Computed values

We ran full matrix elements in PBEsol, on HSE06's bands on MgSb in Pbca (carriers: electrons) and found that its mobility of electrons from a full-matrix-element calculation is 130 cm²/Vs.
We ran full matrix elements in PBEsol, on HSE06's bands on InSiSe3 in R-3 (carriers: electrons) and found that its mobility of electrons from a full-matrix-element calculation is 530 cm²/Vs.
We ran full matrix elements in PBEsol, on HSE06's bands on MgZn2O3 in Immm (carriers: electrons) and found that its mobility of electrons from a full-matrix-element calculation is 290 cm²/Vs.
We ran full matrix elements in PBEsol, on HSE06's bands on K2PtH4 in P4/mmm (carriers: electrons) and found that its mobility of electrons from a full-matrix-element calculation is 61 cm²/Vs.
We ran full matrix elements in PBEsol, on HSE06's bands on NaHoSe$_{2}$ in R$\bar{3}$m (carriers: electrons) and found that its mobility of electrons from a full-matrix-element calculation is 51 cm²/Vs.
When LiHoS$_{2}$ in R$\bar{3}$m (carriers: electrons) is calculated with full matrix elements in PBEsol, on HSE06's bands, the mobility of electrons from a full-matrix-element calculation is 84 cm²/Vs.
When AgScO$_{2}$ in P6$_{3}$/mmc (carriers: electrons) is calculated with full matrix elements in PBEsol, on HSE06's bands, the mobility of electrons from a full-matrix-element calculation is 85 cm²/Vs.
When GaAlP$_{2}$ in P$\bar{4}$m2 (carriers: electrons) is calculated with full matrix elements in PBEsol, on HSE06's bands, the mobility of electrons from a full-matrix-element calculation is 260 cm²/Vs.